[ωB97M(2)//PBE0-D3(BJ)] gas-phase reaction Ti(NMe2)3(NiPr2) → Ti(NMe2)3 + NiPr2 (remark: not checked against measurements): BDE at 298 K = 341.5 kJ/mol
[r2SCAN on r2SCAN+rVV10 geometries] fluorinated silica glass (SiOF) at 7 at.% F (simulated as Si36F8O68), reaction Si-O + HF → Si-F + H-O of one molecule with one Si-O bond, at one 1.63 Å bond picked for a low product, with the attacked Si bonded to 4 O, and the leaving O to 2 Si at an angle of 123° to the bond (remark: not checked against measurements; the glass is a bond-switching model): energy of the pre-reaction complex relative to the gas-phase molecule and the bare glass = -0.30 eV
[PBEsol + harmonic transition-state theory on rescaled r2SCAN geometries and vibrations] W (Im-3m), S migration by the interstitial mechanism (remark: not checked against measurements; the barrier differs much at the rougher settings that chose the path; most of the impurity would be trapped at vacancies, so a measured diffusivity would be lower): log10 of the diffusion coefficient in m²/s at 100 °C = -10.6, log10 of the diffusion coefficient in m²/s at 400 °C = -9.0, log10 of the diffusion coefficient in m²/s at 800 °C = -8.3, diffusion activation energy Q (from the slope of the Arrhenius plot at 400 °C) = 0.26 eV, log₁₀[D₀/(m² s⁻¹)] at 400 °C = -7.1
[ωB97M-V/C-PCM//B3LYP-D4] breaking of the Ge-O bond in a cluster model of GeO2, Ge(OH)2F-OGe(OH)3, on reaction with OH⁻ in the aqueous phase, 3 further explicit waters, etchant at 1 mol/L, associative path (remark: this method missed its lab check; the change with temperature is unreliable): log10 of the Eyring rate constant per bond (s⁻¹) at 80 °C and 1 M etchant = 3.7
[rev-vdW-DF2] NH2 on an otherwise clean Pd(111) surface, coverage 0.95 per nm², intact (remark: the same calculation in r2SCAN+rVV10 missed its lab check): ΔE_ads (negative means binding) = -2.66 eV
[B2GP-PLYP-D3(BJ)//ωB97X-D3(BJ)] cleavage of the WF3–H bond in gas-phase WHF3 (remark: not checked against measurements; a ground state's spin is unsure): bond dissociation energy D_0 = 2.80 eV
[one-shot HSE06 on r2SCAN+rVV10 orbitals and geometries] free-standing (100) slab of polar orthorhombic (Pca21) ZrO2 with 4 cation layers, polar axis c, bare (remark: not checked against measurements; it may have no barrier to the lower form; only metastable): specific surface energy (mean of both faces) = 1.8 J/m², relative energy ΔE referenced to monoclinic P21/c bulk = 767.2 meV per cation
[B2GP-PLYP-D3(BJ)//ωB97X-D3(BJ)] gas-phase DEA channel Hf(NH2)4 + e⁻ → Hf(NH2)3 + NH2⁻ (remark: not checked against measurements): thermochemical threshold at 0 K = 3.95 eV
[CCSD(T)//ωB97X-D3(BJ)] gas-phase dissociative electron attachment e⁻ + Ru(allyl)Br → Ru(allyl)⁻ + Br (remark: not checked against measurements; a ground state's spin is unsure; lacks the spin-orbit correction): thermochemical threshold at 0 K = 3.29 eV
[r²SCAN] F interstitial segregant at the (103)[010] symmetrical tilt grain boundary in C11b-type WSi2, one solute atom per 1.00 nm² (remark: not checked against measurements): most negative segregation energy from an interstitial site in bulk WSi2 (negative if segregation is favoured) = -1.92 eV
[rev-vdW-DF2] splitting of chemisorbed CH3N into adsorbed CH3 and a nitrogen adatom on Si-terminated NiSi2(111) (remark: not checked against measurements): reaction energy for separately adsorbed reactants and products = -0.16 eV
[r2SCAN+rVV10] monoclinic (P21/c) Hf0.5Zr0.5O2 with La on 3.12% of the cation sites, Y on 3.12% of the cation sites and compensating vacancies on 1.56% of the O sites, stress-free, one quasi-random Hf15Zr15LaYO63 cell (remark: not checked against measurements): computed E_gap (counting any defect levels) = 4.0 eV
[r²SCAN] nitrogen incorporated in place of oxygen in a low-density amorphous InGaZnO4 network (mass density 5.53 g/cm³), at an O site originally bonded to Zn at 1.84 Å, Zn at 1.87 Å, In at 2.11 Å (remark: a learned potential made the glass; not checked against measurements, and a related check on crystals missed; one site in one model; may include the glass's own relaxation): (+/-) charge transition level above the VBM = 1.01 eV
[PBE0-D3(BJ)] gaseous PMe2(OSiMe3): P-C bond distance, center to ligand = 1.829 Å, P-O bond distance, center to ligand = 1.647 Å, IAO atomic charge at the P centre = 0.82 e, Bader charge of the central P atom = 1.83 e
[r2SCAN on r2SCAN+rVV10 geometries] 2H-MoSe2 (P63/mmc) substitutionally doped with vanadium to 5.0×10²⁰ cm⁻³ (3.12% of the molybdenum sites), bulk layered crystal, periodic array of neutral dopants, at the undoped r2SCAN+rVV10 lattice, no spin-orbit coupling (remark: not checked against measurements; the sampled k-points may miss some valleys): Fermi level position below the valence band maximum = 0.202 eV, height of the conduction-band minimum (CBM) above the Fermi energy = 1.167 eV
[ωB97M-V/SMD//B3LYP-D4 with 12 explicit outer waters plus a DLPNO-CCSD(T) correction found without them] reaction [WO2F2(H2O)2] + HF ⇌ [WOF3(OH)(H2O)] + H2O in aqueous solution (remark: not checked against measurements, and ωB97M-V/SMD's mean absolute error on binding constants is 1.8 log units): logarithm of the equilibrium constant (log_10 K) at 25 °C = -4.6
[r2SCAN+rVV10] bare TiN(100), C atom (bonded to H, C and N; one of 2 alike) of intact adsorbed 1,3-dimethylimidazol-2-ylidene, coverage 0.86 per nm²: r(C-H) = 1.08 Å, d(C–C) = 1.35 Å, r(C-N) = 1.38 Å, vertical distance above the highest heavy atom of the adsorbate-free surface = 4.5 Å
[scalar-relativistic LDA] isolated neutral F–Ir atom pair, lowest electronic state found, relative to the separate atoms (remark: not checked against measurements): pair interaction energy at an interatomic distance of 0.5 Å = 1016.8 eV, pair interaction energy at an interatomic distance of 0.6 Å = 546.3 eV, pair interaction energy at an interatomic distance of 0.7 Å = 301.7 eV
[GGA-PBEsol] diffusion of the Si self-interstitial along the (101) twin boundary in MnP-type NiSi (remark: not checked against measurements): migration energy barrier in the [-101] direction = 0.21 eV
[RPBE on rescaled r2SCAN geometries] Ta2C (P-3m1), neutral Ta vacancy, removed Ta referred to the pure element (remark: not checked against measurements): E_f = 5.1 eV
[r2SCAN+rVV10] porous organosilicate glass (SiCOH) with two methyl groups to three Si (modelled as Si27C18O45H54), reaction Si-CH3 + HCl → Si-Cl + CH4 of one molecule with one Si-CH3 bond, at one 1.84 Å bond picked as typical, with the attacked Si bonded to 3 O and 1 C, and the leaving C to 3 H and 1 Si at angles of 111°, 111° and 112° to the bond, at the transition state (remark: the glass is a bond-switching model): attacked-Si Bader charge = 3.16 e, net Bader charge on the departing C = -0.45 e, Bader effective charge of the Cl atom originating from the molecule = -0.71 e, QTAIM charge of the transferred H atom = 0.09 e
[r²SCAN] an N dangling bond (backed by three Ga) with Se in place of the N near the interface of Al2O3 on GaN(0001), 1.3 Å into the GaN from interface 2, the N face, (000-1), of GaN against Al2O3 (remark: one site in one model; not checked against measurements): passivation reaction energy (negative if exothermic) exchanging atoms with trigonal Se and N2 molecules (Fermi level at mid-gap of GaN) = -0.76 eV
[PBEsol on HSE06 geometries] beta-gallia, Cr_Ga center, charge +1, spin 1, on the Ga site with 6 O at a mean 2.00 Å, about Cs symmetry: total net spin on chromium atoms = 1.94 electrons, total net spin on gallium atoms = 0.05 electrons, total net spin on oxygen atoms = 0.01 electrons
[r2SCAN+rVV10] amorphous SiO2 with 4.1 OH per nm², full inhibitor layer of methanesulfonic acid (bound by MeSO3H + OH* → CH3SO3* + H2O), 1.45 nm² cell, 3.4 molecules per nm² (remark: one patch of a glass that a learned potential made; the slab has a lower form): mean d_O-Si at the adsorbate-surface interface = 1.65 Å, mean qB of the largest adsorbed fragment of each molecule = -0.85 e, difference in cell dipole moment, inhibited minus uninhibited surface (positive if its positive end points outward) = 0.15 e Å